First-principles data

PET-MAD-S 1.6 (machine-learned potential) gives Sb3AlB2P6 (P31m) a lowest q = 0 optical phonon frequency ν_opt (minus sign if imaginary) of 73.25 cm^-1.
PBEsol predicts that Fe2N3 (P-3m1) has a lowest q = 0 optical phonon frequency ν_opt (minus sign if imaginary) of 177.5 cm^-1.
PBE predicts that defect chalcopyrite zinc gallium selenide ((001) in-plane biaxial strain of +1%) has a lowest q = 0 optical phonon frequency ν_opt (minus sign if imaginary) of 77.21 cm^-1, an orientationally averaged electronic relative permittivity εr,∞ of 7.660 and a directionally averaged long-wavelength refractive index of 2.768.
PBEsol gives cubic silver oxide (#224) ((001) in-plane biaxial strain of -0.8%) a lowest q = 0 optical phonon frequency ν_opt (minus sign if imaginary) of 42.79 cm^-1.
PET-OMAD-S (machine-learned potential) gives tetragonal BST50 (#123) (uniaxial [001] strain of -1.5%) a lowest q = 0 optical phonon frequency ν_opt (minus sign if imaginary) of -148.4 cm^-1.
PET-OMat-S (machine-learned potential) predicts that rhombohedral ScGe3B3 (#160) has a lowest q = 0 optical phonon frequency ν_opt (minus sign if imaginary) of 80.61 cm^-1.
PET-OMat-S (machine-learned potential) gives orthorhombic YPdC2 (#38) a lowest q = 0 optical phonon frequency ν_opt (minus sign if imaginary) of 147.5 cm^-1.
SevenNet-0 (machine-learned potential) predicts that monoclinic Pd4B3 (#15) has a lowest q = 0 optical phonon frequency ν_opt (minus sign if imaginary) of 42.52 cm^-1.
SevenNet-0 (machine-learned potential) predicts that tetragonal HfMoN2 (#123) (using the HfZrN2 cell parameters) has a lowest q = 0 optical phonon frequency ν_opt (minus sign if imaginary) of -240.7 cm^-1.
EAM (force field) predicts that Pt7Au (Fm-3m) has a lowest q = 0 optical phonon frequency ν_opt (minus sign if imaginary) of 61.45 cm^-1.
Stillinger-Weber (force field) gives trigonal Hg6S5Se (#156) a lowest q = 0 optical phonon frequency ν_opt (minus sign if imaginary) of 25.41 cm^-1.
MACE-MPA-0 (machine-learned potential) gives rhombohedral SnGeSeTe (#160) a lowest q = 0 optical phonon frequency ν_opt (minus sign if imaginary) of 58.64 cm^-1.
PBEsol gives rhombohedral BAlP2 (#160) a lowest q = 0 optical phonon frequency ν_opt (minus sign if imaginary) of 128.4 cm^-1, an orientationally averaged electronic relative permittivity εr,∞ of 9.970 and a directionally averaged long-wavelength refractive index of 3.158.
PET-MAD-S 1.6 (machine-learned potential) predicts that monoclinic ordered CGe0.5Si2.5 (#8) has a lowest q = 0 optical phonon frequency ν_opt (minus sign if imaginary) of 164.7 cm^-1.
PBE+D3(BJ) gives rhombohedral ordered In0.5Ga0.5Se (#160) ((0001) in-plane biaxial strain of -2.4%) a lowest q = 0 optical phonon frequency ν_opt (minus sign if imaginary) of 46.59 cm^-1.
PET-OMAD-S (machine-learned potential) gives tetragonal La2AuAgAl6 (#99) a lowest q = 0 optical phonon frequency ν_opt (minus sign if imaginary) of 60.10 cm^-1.
GFN1-xTB (tight binding) gives orthorhombic ordered Si0.375Ge0.625 (#25) ((100) in-plane biaxial strain of +0.75%) a lowest q = 0 optical phonon frequency ν_opt (minus sign if imaginary) of 68.14 cm^-1.
optB88-vdW predicts that rhombohedral germanium selenide (#160) has a lowest q = 0 optical phonon frequency ν_opt (minus sign if imaginary) of 77.16 cm^-1.
PET-OMAD-S (machine-learned potential) predicts that monoclinic TaNbTe5 (#6) has a lowest q = 0 optical phonon frequency ν_opt (minus sign if imaginary) of 18.23 cm^-1.
PET-MAD-S 1.6 (machine-learned potential) gives orthorhombic AuHgSn8 (#21) a lowest q = 0 optical phonon frequency ν_opt (minus sign if imaginary) of 26.91 cm^-1.
rev-vdW-DF2 gives hexagonal gallium phosphide (#194) a lowest q = 0 optical phonon frequency ν_opt (minus sign if imaginary) of -128.6 cm^-1.
MACE-MPA-0 (machine-learned potential) predicts that monoclinic Ga4AlBSb6 (#8) has a lowest q = 0 optical phonon frequency ν_opt (minus sign if imaginary) of 47.96 cm^-1.
GFN1-xTB (tight binding) predicts that trigonal ordered Ge0.875Si0.125 (#156) (uniaxial [11-20] strain of -1.5%) has a lowest q = 0 optical phonon frequency ν_opt (minus sign if imaginary) of 41.40 cm^-1.
MACE-MPA-0 (machine-learned potential) gives tetragonal Fe3Co2Pt7 (#115) a lowest q = 0 optical phonon frequency ν_opt (minus sign if imaginary) of 69.10 cm^-1.
LDA gives half-Heusler MnCoTe a lowest q = 0 optical phonon frequency ν_opt (minus sign if imaginary) of 187.8 cm^-1.
RPBE predicts that Al2PSb (R3m) has a lowest q = 0 optical phonon frequency ν_opt (minus sign if imaginary) of 77.08 cm^-1.
SevenNet-l3i5+D3(BJ) (machine-learned potential) gives LaYO3 (P3m1) (-1.5% biaxial strain in the (10-10) plane, other dimensions held) a lowest q = 0 optical phonon frequency ν_opt (minus sign if imaginary) of 117.8 cm^-1.
PBE gives hexagonal Na2MgSn (#194) a lowest q = 0 optical phonon frequency ν_opt (minus sign if imaginary) of 48.33 cm^-1.
PBE predicts that trigonal ordered Sn0.5Ge0.25Si0.25 (#156) (+1.5% biaxial (0001) strain at constant perpendicular cell length) has a lowest q = 0 optical phonon frequency ν_opt (minus sign if imaginary) of 40.68 cm^-1.
PBE gives a sheet of MoSe2 (+2% uniaxial strain in its plane, at right angles to a shortest lattice vector, other dimensions held) a lowest q = 0 optical phonon frequency ν_opt (minus sign if imaginary) of 159.6 cm^-1.
optB86b-vdW gives trigonal Sc2InN3 (#164) a lowest q = 0 optical phonon frequency ν_opt (minus sign if imaginary) of 120.5 cm^-1.
PBEsol predicts that rock-salt zirconium nitride (#225) ([111] axis strained by +3%, remaining dimensions unchanged) has a lowest q = 0 optical phonon frequency ν_opt (minus sign if imaginary) of 467.7 cm^-1.